First-principles data

Antisite tantalum on the copper sublattice in copper tantalum telluride (Cu3TaTe4) (space group P-43m) was studied in HSE06, where its donor level (+1/0) above Ev equals 0.63 eV, its donor ionization energy (+1/0) equals 1.09 eV, its acceptor ionization energy (0/-1) equals 1.46 eV and its acceptor level (0/-1) below Ec equals 0.26 eV.
Interstitial H in CaO2 (space group C2/c) was studied in r2SCAN with HSE06 band edges, where its donor level (+1/0) above Ev equals 1.15 eV, its donor ionization energy (+1/0) equals 4.15 eV, its acceptor ionization energy (0/-1) equals 1.64 eV and its acceptor level (0/-1) below Ec equals 3.67 eV.